Calculated properties

La6AgAu3 [Amm2, no. 38] by DFT (PBEsol) -> average DOS within approximately ±0.4 eV of the Fermi level 1.040 states/eV per atom, polycrystalline shear modulus in the Voigt-Reuss-Hill approximation 20.78 GPa, polycrystalline Young's modulus (Hill) 54.65 GPa, highest zone-center phonon frequency of the computed cell 125.8 cm^-1, mixing enthalpy with respect to I4/mmm La3Au2 and I4/mmm La3Ag2 -0.836 meV/atom, Poisson's ratio (Voigt–Reuss–Hill average) 0.315
IrPdCoNiSi2 [Pmm2] by HSE12 -> atomic volume 12.1 Å^3/atom
ZrRuAl [P31m, no. 157], neutral Zr antisite on the Al site, 27-atom simulation cell, with respect to the elemental phases by DFT (PBEsol) -> energy of formation 1.01 eV
LaAgF4 [P4/mmm, no. 123], (101) surface, 9.9 Å slab by HISS (remark: doubtful: it includes the strain energy of another functional's geometry) -> γ_surf 0.37 J/m²
ScGa2AlN4 [Cmmm], Ti substituting for Ga, 1 in 8 by r2SCAN meta-GGA -> net spin magnetization integrated over the cell 0.969 Bohr magnetons, maximum site-projected spin moment 0.602 Bohr magnetons
AlPd11Sn4 [Amm2, no. 38], near configuration by DFT (PBEsol) -> calculated HOMO-LUMO energy gap ΔE_HL 0.000 eV
Ru5Rh7 [P2/m, no. 10], Au substitutional on Rh (next to 5 Rh and 7 Ru), 1 of 14 replaced by r2SCAN meta-GGA -> energy of substitution 0.94 eV
Mg2Sc3Zr [P4/mmm, no. 123] by r2SCAN meta-GGA -> unit-cell edge length a 3.276 Å, ρ 3.209 g/cc, average nearest-neighbor distance 3.180 Å, average bond length from Zr to its 12 closest atoms 3.209 Å
Mg2InN [R-3m, no. 166], (11-20) surface, 9.6 Å slab by optB88-vdW -> calculated E_g 0.00 eV
Ta12Ir3Rh [Fm-3] by DFT (PBEsol) -> enthalpy of formation -0.44 eV per atom
RhAl8 [I4/mmm], (001) surface, 7.9 Å film by HSEsol -> workfunction 4.49 eV
Cr3Si-type Nb3Rh, Co substitutional on Rh, 1 of 8 replaced by r2SCAN meta-GGA -> energy of substitution 1.27 eV
Ba2Cu2Cd2S5 [C2/m, no. 12] by DFT (PBEsol) -> lowest q = 0 optical phonon frequency ν_opt (minus sign if imaginary) 35.50 cm^-1
Sc5SnTe5 [C2/m] by SevenNet-l3i5 (machine-learned potential) -> atomic volume 28.0 Å^3/atom
Au4Bi4O4SeS3 [Imm2, no. 44] by r2SCAN meta-GGA -> ρ 10.30 g/cc, average nearest-neighbor distance 2.377 Å, unit-cell edge length a 5.656 Å, cell length b 5.681 Å, length of lattice vector c 18.69 Å, average bond length from S to its 2 closest atoms 2.391 Å
Mg2SiGeP2As2 [C2, no. 5] by GLLB-SC -> electron effective mass 0.60 m₀